DFT results

Formula; Symmetry; Case; Functional; Remark; Result
amorphous InGaZnO4 of low density (5.53 g/cm³); -; In atom (bonded to 6 O at 2.05 to 2.46 Å), defect-free, quenched sample 6; r²SCAN with semicore states; "such values missed their lab check, which had only other elements; a learned potential made the glass"; ¹¹⁵In quadrupole coupling C_Q (eQV_zz/h) 187 MHz
cleavage of the SeOF2–F bond in gas-phase SeOF3; -; -; B2GP-PLYP-D3(BJ)//ωB97X-D3(BJ); not checked against measurements; bond dissociation energy D_0 0.73 eV
wurtzite GaN; P6_3mc, no. 186; tungsten in an interstitial position, overall spin moment 1 μB when the defect charge is +3, 2 μB when it is +2, metastable arrangement when it is +2; r2SCAN meta-GGA; such values missed their lab check; "reorganisation energy λ for q = +3, starting at the q = +2 equilibrium geometry 0.67 eV; Huang-Rhys parameter for charge state +3, from the relaxed geometry of charge state +2 30; effective harmonic phonon energy of the q = +3 potential energy curve in the +3/+2 configuration coordinate diagram 19 meV; effective harmonic phonon energy of the q = +2 potential energy curve in the +3/+2 configuration coordinate diagram 16 meV; FWHM at 0 K of the luminescence from hole capture by a centre of charge +2 0.36 eV"
diamond cubic Si; Fd-3m, no. 227; substitutional gold atom next to oxygen in an interstitial position, charge 0, Cs symmetry, atom: the defect's O, with 2 Si as neighbours; r2SCAN meta-GGA; -; Si–O–Si bond angle 162 deg
1L-MoS2 after S → Cl exchange of 1.4 S per nm²; -; removal of one surface atom as SCl2(g), 1.40 nm² surface cell; r²SCAN+rVV10; "not checked against measurements; an upper bound"; minimum removal energy over the sites sampled, any ligands coming from the surface 7.34 eV
(001)-oriented polar orthorhombic ZrO2 (space group Pca2_1) between short-circuited tungsten-terminated WN(0001) electrodes; -; 8 cation monolayers, single-domain state, abrupt contacts to NiAs-type WN strained onto the film, P defined relative to centrosymmetric cubic fluorite; PBEsol on r²SCAN+rVV10 geometries; "the same calculation in HSE06 missed its lab check; the electrode is strained by up to 6.8%"; "electron Schottky barrier height with polarization pointing away from the interface 1.69 eV; n-type SBH (polarization into the interface) 1.66 eV; hole injection barrier at the electrode from which the polarization points away 2.18 eV; hole barrier Φh at the interface with positive bound polarization charge 2.21 eV"
bare ruthenium(0001); -; "tetrakis(dimethylamido)hafnium adsorbed on a full inhibitor layer of (dimethylamino)trimethylsilane (bound by SiMe3(NMe2) → SiC5H14N* + ½ H2; 1.9 per nm²), less one molecule per cell,, 1.57 nm² supercell"; r²SCAN+rVV10; -; "shortest Hf–Ru distance between the molecule and the surface (Hf in the molecule, Ru in the surface) 2.87 Å; height of the precursor Hf atom above the topmost heavy atom of the undisturbed layer -2.1 Å; net Bader charge of the adsorbed molecule 0.02 e"
the gas-phase reaction BH2(NiPr2) → BH2(NHiPr) + propene; -; -; transition-state theory on ωB97M(2)//PBE0-D3(BJ); not checked against measurements; "decadic logarithm of k∞ in s⁻¹ at a temperature of 200 °C -24.6; decadic logarithm of k∞ in s⁻¹ at a temperature of 300 °C -17.7; decadic logarithm of k∞ in s⁻¹ at a temperature of 400 °C -12.9"